Crystal & Symmetry & System & Method & Remark & Fermi contact hyperfine parameter a of ¹¹⁵In [MHz] & Anisotropic ¹¹⁵In hyperfine interaction constant b (A∥ = a + 2b) [MHz] \\
\hline
bixbyite In2O3 & Ia-3 & Mg on In's site next to Ti on In's site, charge +1, spin 1/2, on the In site with 6 O at a mean 2.18 Å and the In site with 6 O at a mean 2.19 Å, about C1 symmetry, nucleus: In with 6 O at 2.15 to 2.32 Å, 3.65 Å from the atom with the most spin & DD-PBE0 on HSE06 geometries & a lower, rearranged state exists; the isotropic part lacks core polarization & -20.7 & -0.79 \\